First-principles data

With PBE0-D3(BJ)//ωB97X-D3(BJ), we obtain for the gas-phase abstraction Ru(EtCp)2 + F → Ru(cyclo[C(CH2CH2)CHCHCHCH])(EtCp) + HF (remark: the same calculation in ωB97M-V missed its lab check on transition metals' reaction enthalpies) a ΔrH(298 K) of -141.6 kJ mol⁻¹.
With PBEsol ΔSCF on r2SCAN+rVV10 geometries, we obtain for a C atom (bonded to H, 2 C and Sc; C-C 1.42 Å, C-Sc 2.46 Å; one of 8 alike) of intact adsorbed Sc(MeCp)3 on α-cristobalite SiO2 (101) with silanol number αOH = 4.9 nm⁻² (single silanols) (coverage 0.61 per nm²) (remark: not checked against measurements; partly dissociated, with a bond stretched by over 18%) a core-level C 1s binding-energy shift (relative to C bonded to H, 2 C and Sc in gaseous Sc(MeCp)3, a mean over 8 such atoms) of -0.19 eV.
With DFT-r2SCAN, we obtain for a substitutional gold impurity complexed with an interstitial sodium atom in silicon-I (net spin 0 μB at charge 0 and 1 μB at charge -1, in a metastable form at charge 0) (remark: the spin is unsure; a lower electronic state was found; such values missed their lab check) an E(q = 0, Req of q = -1) − E(q = 0, Req of q = 0) of 0.10 eV, a HR factor, q = 0, starting at the q = -1 geometry of 6.7, an effective vibrational quantum ħΩ at charge 0 along the generalized coordinate Q between charge states 0 and -1 of 15 meV, an E(q = -1, Req of q = 0) − E(q = -1, Req of q = -1) of 0.08 eV, a HR factor, q = -1, starting at the q = 0 geometry of 7.4 and an effective vibrational quantum ħΩ at charge -1 along the generalized coordinate Q between charge states 0 and -1 of 11 meV.
Calculations on a chlorine-for-carbon substitution complexed with a gallium-for-silicon substitution in 4H-silicon carbide [P63mc, No. 186] (4H polytype, charge +1, spin 1/2, on the hexagonal site of C and the hexagonal site of Si, about Cs symmetry, nucleus: C with 4 Si at 1.83 to 1.91 Å, 1.83 Å from the atom with the most spin) with DD-PBE0 on HSE06 geometries yield a ¹³C isotropic hyperfine parameter a_iso of 26.7 MHz, a dipolar ¹³C hyperfine coupling constant T (A∥ = a_iso + 2T) of 1.55 MHz and a spin density integrated over the atom's Voronoi cell of 0.028 electrons.
Calculations on the reaction of adsorbed CH3OH with adsorbed O to give adsorbed CH3O and adsorbed OH on Mo(110) pre-covered with 10.7 O atoms per nm² (1.12 nm² cell) with rev-vdW-DF2 (remark: not checked against measurements; the layer rearranges into a lower form than its reference; the layer has a lower arrangement that the search missed) yield an energy of reaction with all species adsorbed separately of -0.77 eV.
With PBEsol on HSE06 geometries, we obtain for an aluminum-for-zirconium substitution complexed with a hafnium-for-zirconium substitution in m-zirconia (charge 0, spin 1/2, about C1 symmetry, nucleus: Zr with 7 O at 2.05 to 2.32 Å, 2.32 Å from the atom with the most spin) (remark: a lower, rearranged state exists) a ⁹¹Zr nuclear quadrupole coupling constant (NQCC) of -34.5 MHz and a spin density integrated over the atom's Voronoi cell of -0.011 electrons.
With DFT-r2SCAN, we obtain for a magnesium-for-hafnium substitution complexed with an interstitial hydrogen atom in baddeleyite-type hafnium oxide (net spin 1 μB at charge 0 and 0 μB at charge -1) (remark: one charge is never the lowest (negative U); the host also self-traps holes; such energies were too low in their lab check) a vertical photoionisation energy for hole release from charge state 0 of 1.34 eV.
Calculations on a substitutional cerium impurity in diamond (carbon) (charge +2) with HSE06 (partly with r2SCAN force constants) + T-matrix (remark: not checked against measurements; from a small supercell, whose images affect the defect strongly) yield a frequency of the lowest phonon-scattering resonance, sharp or broad, determined from scattering phase shifts of 5.2 THz.
Calculations on Zr on Al's site next to Zr on Al's site in α-Al2O3 [R-3c] (charge +1, spin 1/2, about D3 symmetry, nucleus: O with 3 Al at 1.85 to 2.00 Å and 1 Zr at 2.02 Å, 2.02 Å from the atom with the most spin, mean of 6 alike) with r2SCAN on HSE06 geometries yield a spin density integrated over the atom's Voronoi cell of 0.017 electrons.
With LC-ωPBE-D3(BJ)/SMD//B3LYP-D4, we obtain for HF2⁻ attack, with NH4⁺, on the Si-Si bond of Si(OH)2-Si in water, at an edge site of a ten-atom Si cluster capped with H that models a Si(100) surface (3 further explicit waters, etchant at 1 mol/L, its parts already together, associative path) (remark: this method missed its lab check) a Gibbs free energy of the product complex relative to the separated reactants at 25 °C of -66.3 kJ mol⁻¹.
Calculations on an Ga atom inserted into amorphous Ta40W35Si25 (relaxed from the largest voids, mean over sites) with RPBE on r2SCAN geometries (remark: the same calculation in r2SCAN missed its lab check; a learned potential made the glass; other atoms move most in some hops; some hops don't start from their lowest state; an estimate, as the glass settled further at some sites; the glass settled further at some sites; single hops understate the barrier to diffusion) yield an E_sol(TS) of the lowest-barrier hop, ref. bulk Ga of 1.93 eV.
Calculations on the reaction Si-O + HCl → Si-Cl + H-O of one molecule with one Si-O bond in non-crystalline Hf2Si2O5N2 (at one 1.67 Å bond picked as typical, with the attacked Si bonded to 2 O and 2 N, and the leaving O to 2 Si at an angle of 129° to the bond) with r2SCAN+rVV10 (remark: a learned potential made the glass; other bonds change too) yield a ΔZPE of the pre-reaction complex (vs. free molecule + bare glass) of 0.08 eV and a ZPE-corrected minus uncorrected reaction energy (both measured from the free gas and the empty glass) of 0.16 eV.
With LAK on r2SCAN geometries, we obtain for a Ga atom (bonded to 5 O; 3.22 Å from the defect) at an O vacancy holding one H (charge -1; as H on metal; the missing O was bonded to 1 In, 1 Ga and 2 Zn; nearest metals Ga at 1.8 Å, Zn at 2.1 Å, In at 2.4 Å, Zn at 2.7 Å and Ga at 3.2 Å) in amorphous oxide with a metal composition of In:Ga:Zn = 3:2:1 (remark: such values missed their lab check; a learned potential made the glass; it may ionize in a larger cell; metals trap two of the electrons, and in HSE06 such forms are almost never as stable as charge +1; the sign means little, as η is near 1) a quadrupole interaction constant C_Q of the ⁷¹Ga nucleus of -7.6 MHz.
Calculations on CNH on Si-terminated IrSi(011) (cell axes b < a < c) pre-covered with 15.3 Si/nm² (1.57 nm² cell) with r2SCAN+rVV10//rev-vdW-DF2 (remark: the same calculation in rev-vdW-DF2 missed its lab check on clean surfaces; the surface itself rearranges; an adsorbed state may be short-lived; the layer is metastable) yield a formation energy relative to CH4(g), NH3(g) and H2(g) of 1.88 eV and a coverage-induced change in adsorption energy from the clean surface (positive if weaker) of 0.00 eV.
With ωB97M-V//ωB97X-D3(BJ), we obtain for the gas-phase dissociative ionization e⁻ + NbPhF4 → NbF4⁺ + Ph + 2 e⁻ (remark: not checked against measurements) a 0 K thermochemical threshold energy of 11.02 eV.
With transition-state theory on PBEsol with r2SCAN+rVV10's prefactor, we obtain for one adsorbed magnesium atom at a step with a triangular microfacet (B type) on the (111) surface of iridium (remark: the same calculation in r2SCAN+rVV10 missed its lab check on barriers) a terrace hopping rate per path at 25 °C of 2.3e+10 s⁻¹ and a terrace hopping rate per path at 100 °C of 6e+10 s⁻¹.
With LC-ωPBE-D3(BJ)/SMD//B3LYP-D4 with no outer waters, we obtain for the binding of C6H6NO6³⁻ to [Cu(H2O)6]²⁺ in water to give [Cu(C6H6NO6)(H2O)2]⁻ and 4 H2O (ligand, in any protonation state: nitrilotriacetate) (remark: the same calculation in ωB97M-V/SMD missed its lab check; the method's mean absolute error on like measurements is 10.4 log units) a log10 of the complex formation constant at 25 °C of 38.3.
With r2SCAN ΔSCF on r2SCAN+rVV10 geometries, we obtain for a surface Ga atom (bonded to 3 As, and to O of the adsorbate; 0.5 Å below the adsorbate-free surface's top heavy atom) beside intact adsorbed iPrOH on pristine GaAs (110) facet (coverage 0.74 per nm²) (remark: its lab check passed, but had no case like this) a ΔEB(Ga 2p3/2) relative to the substrate line of 0.17 eV, an initial-state Ga 2p3/2 chemical shift referenced to the substrate signal of -0.20 eV and a Ga 2p3/2 core-level shift from the substrate line (final-state part only) of 0.37 eV.
With DD-r2SCAN, we obtain for a nitrogen-for-oxygen substitution in ordered Hf0.5Zr0.5O2 [Pc, No. 7] (on the O site with 2 Hf + 2 Zr neighbours at a mean 2.19 Å, net spin 1 μB at charge +6 and 0 μB at charge +5) (remark: it has rearranged away from the named sites; one charge is never the lowest (negative U); an unsure charge correction; a lower structure may be missing; the host itself traps this carrier about as well) a transition level (6+/5+) above Ev of 0.47 eV and a transition level (6+/5+) below Ec of 5.86 eV.
Calculations on an O atom (bonded to 2 Ga and 2 Zn; 3.34 Å from the defect) at an O vacancy with one H 2.9 Å away (charge -1; as H on metal; the missing O was bonded to 1 Ga and 2 Zn; the metals nearest to the vacant site are Ga at 1.5 Å, Zn at 1.7 Å, Zn at 1.8 Å, Zn at 2.7 Å and Ga at 3.3 Å) in amorphous In-Ga-Zn oxide (In:Ga:Zn = 1:3:6) with DFT-r2SCAN (remark: such values missed their lab check; a learned potential made the glass; metals trap two of the electrons, and in HSE06 such forms are almost never as stable as charge +1) yield a ¹⁷O QCC (C_Q) of -3.14 MHz and a ηQ of 0.71.
With r2SCAN+rVV10, we obtain for the band of the skeletal bend at Al bonded to two Cl and two O (mixed with the In-O stretch of OH bonded to Al and In; one mode per cell) at the reacting site before the step O-H* + O-AlCl2* → (O)2AlCl* + HCl (earlier: AlCl3 monomer binds at O-H and loses Cl as HCl) on amorphous InGaZnO4 with 6.9 OH/nm² (1.2 nm² cell) (remark: such values missed their lab check in r2SCAN+rVV10; one small patch, and a learned potential made the glass; other bonds also changed, which the equation doesn't show; less sure, as it couples to atoms that were held) a harmonic vibrational wavenumber ν̃ of 450 cm^-1.
With r2SCAN ΔSCF on HSE06 geometries, we obtain for a Si atom (bonded to 1 O at 1.65 Å and 3 Si at 2.37 to 2.49 Å; 1.3 Å from the defect's centre; 0.4 Å into the Si from the Si/SiO2 interface at the channel's upper face) at an O vacancy (charge 0; 0.1 Å into the amorphous SiO2 from the Si/SiO2 interface at the channel's upper face) in a stack of HfO2/SiO2 on a (001)-oriented silicon substrate (remark: atoms' shifts narrowly missed their lab check; one small model of the interface; the frozen core made Si's shifts 12% too large in test molecules) a ΔEB(Si 2p) relative to the same atom in the defect-free system of -0.64 eV.
With DFT-HSE06, we obtain for a copper-for-silicon substitution in sinoite (disilicon dinitride oxide) (net spin 1 μB at charge -2 and 0 μB at charge -3) a triple acceptor level (2−/3−) above Ev of 5.60 eV and a triple acceptor level (2−/3−) below Ec of 1.00 eV.
With rev-vdW-DF2, we obtain for the band of the bend of NH bonded to Hf and Si (mixed with the Si-N stretch of NH bonded to Hf and Si; Hf-N stretch of NH bonded to Hf and Si; one mode per cell) at the reacting site after the step N-H* + HfCl4 → N-HfCl3* + HCl on amorphous Si3N4 with 4.3 NH2 and 4.3 NH per nm² (1.2 nm² cell) (remark: not checked against measurements; one small patch, and a learned potential made the glass; the product may have lower forms) an IR intensity per cell from the dynamic dipole normal to the surface of 140 km/mol.